ordered Ta0.5Nb0.5Pt (Cmmm)
functional: r2SCAN
second-order elastic constant C11: 484 GPa
second-order elastic constant C12: 180 GPa
second-order elastic constant C13: 96.7 GPa
second-order elastic constant C22: 443 GPa
second-order elastic constant C23: 179 GPa
second-order elastic constant C33: 488 GPa